Computed values

Task: estimate the r²SCAN+rVV10 result for PdPt3Se4 in Cmmm.
Answer: V/N 21 Å³/atom

Task: estimate the r2SCAN result for Y3IrPd2Tl3 in P-62m.
Answer: D_calc 10.71 g/cm3, cohesive energy per atom 4.41 eV atom⁻¹ and total DOS at the Fermi energy 0.79 per eV per atom

Q: What does r2SCAN give for Sm2Zn7Sb7 in R3m?
A: The D_calc is 6.22 g/cm3, the formation energy with respect to competing phases is 42 meV per atom and the total DOS at the Fermi energy is 0.16 per eV per atom.

Task: estimate the r2SCAN result for Fe5Be2P in I4/mmm.
Answer: formation enthalpy -0.1 eV atom⁻¹

Q: What does r2SCAN give for ThOsSe in F-43m?
A: The V/N is 23 Å³/atom.

Q: What does r2SCAN give for BaNiTiSeS2 in Cmcm?
A: The V/N is 21 Å³/atom.

Task: estimate the PBE result for ZrCu in Pm-3m.
Answer: max. atomic moment 0.20 μ_B, saturation magnetic polarisation J_s 0.13 T, unsigned degree of spin polarisation at E_F 8 % and energy by which FM order is favored over the best competing order 2 meV per magnetic atom

Q: What does r²SCAN+D4 give for Si3Br7 in P-1?
A: The V/N is 31 Å³/atom.

Task: estimate the r²SCAN+rVV10 result for NiTiAs2O6 in R3.
Answer: V/N 13 Å³/atom

Task: estimate the r2SCAN result for Li2Mn5Ga5 in P-3m1.
Answer: bulk modulus K 64 GPa

Task: estimate the r²SCAN+rVV10, harmonic result for SnF4 in I4_1/amd.
Answer: lowest Γ-point optical phonon frequency (r2SCAN, negative if imaginary) 94 cm-1, highest optical phonon frequency at the Gamma point calculated with r2SCAN without LO/TO splitting 596 cm-1, r2SCAN minimum phonon frequency ω_min over cell-doubling modes (< 0 if imaginary) 62 cm-1, softest unstable phonon frequency calculated with the r2SCAN functional (negative, or 0 if there is none) 0 cm-1, upper limit of the r2SCAN phonon spectrum 615 cm-1 and average phonon frequency (r2SCAN) 314 cm-1

Task: estimate the r²SCAN+rVV10 result for RbK3Pd2C4 in P3m1.
Answer: D_calc 3.20 g/cm3, formation energy with respect to competing phases 8 meV per atom and cohesive energy per atom 4.36 eV atom⁻¹

Q: What does PBE give for Cr2VTe4 in C2/m?
A: The V/N is 24 Å³/atom.

Task: estimate the r2SCAN result for K2VAsO5 in P2_1/m.
Answer: formation enthalpy -2.1 eV atom⁻¹

Q: What does PBE give for Mg3Au2In3 in P4/mmm?
A: The bulk modulus K is 48 GPa.

Task: estimate the r2SCAN result for Ti3VC4 in Pm-3m.
Answer: formation enthalpy -0.9 eV atom⁻¹